DFT results

[DFT (r2SCAN)] NaMnSe2 [I-4m2] (remark: without LO-TO splitting): highest optical phonon frequency at Γ = 268 cm⁻¹
[DFT (PBEsol)] tetragonal CdNaPO₄ [I4̄, No. 82] (remark: without LO-TO splitting): highest optical phonon frequency at Γ = 993 cm⁻¹
[PET-OMat-S (machine-learned potential)] tetragonal CuNiAg₂ [P4/mmm, No. 123] (remark: without LO-TO splitting): highest optical phonon frequency at Γ = 218 cm⁻¹
[hybrid DFT (HSE06)] tetragonal Be₄ZnSSe₄ [I4̄m2, No. 119] (remark: without LO-TO splitting): highest optical phonon frequency at Γ = 606 cm⁻¹
[DFT (r2SCAN)] cubic Ag₃Pt [Pm3̄m, No. 221] (remark: without LO-TO splitting): highest optical phonon frequency at Γ = 177 cm⁻¹
[PET-MAD-S 1.6 (machine-learned potential)] Cu7Te [Fm-3m] (remark: without LO-TO splitting): highest optical phonon frequency at Γ = 229 cm⁻¹
[DFT (PBEsol)] hexagonal AuIrLa [P6̄m2, No. 187] (remark: without LO-TO splitting): highest optical phonon frequency at Γ = 164 cm⁻¹
[DFT (r2SCAN)] rhombohedral Cd₂Ir₃Zr₂ [R3̄m, No. 166], +1.2% strain applied along the [11̄00] axis (remark: without LO-TO splitting): highest optical phonon frequency at Γ = 200 cm⁻¹
[r2SCAN+D3(BJ)] hexagonal YHBr₂ [P6₃/mmc, No. 194] (remark: without LO-TO splitting): highest optical phonon frequency at Γ = 1125 cm⁻¹
[DFT (r2SCAN)] rhombohedral Cr₃N₂ [R3̄m, No. 166], -0.8% strain applied along the [11̄00] axis (remark: without LO-TO splitting): highest optical phonon frequency at Γ = 635 cm⁻¹
[DFT (PBEsol)] VMoSi2 [Pmm2] (remark: without LO-TO splitting): highest optical phonon frequency at Γ = 446 cm⁻¹
[PET-OMAD-S (machine-learned potential)] orthorhombic AlAgMg [Cmcm, No. 63] (remark: without LO-TO splitting): highest optical phonon frequency at Γ = 401 cm⁻¹
[r2SCAN+D3(BJ)] trigonal Pt₃SnZrSe₁₀ [P3m1, No. 156], pressurized to 1.5 GPa (remark: without LO-TO splitting): highest optical phonon frequency at Γ = 271 cm⁻¹
[DFT (PBEsol)] tetragonal AlGa₂BN₄ [P4̄2m, No. 111], (001) in-plane biaxial strain of -0.75% (remark: without LO-TO splitting): highest optical phonon frequency at Γ = 759 cm⁻¹
[DFT (PBEsol)] rhombohedral ZnGeO₃ [R3̄, No. 148], at the lattice parameters of ZnHfO₃ (remark: without LO-TO splitting): highest optical phonon frequency at Γ = 583 cm⁻¹
[Tersoff (force field)] rhombohedral Si₅C₃ [R3m, No. 160], uniaxially strained by +2% along [0001], zero transverse strain (remark: without LO-TO splitting): highest optical phonon frequency at Γ = 1134 cm⁻¹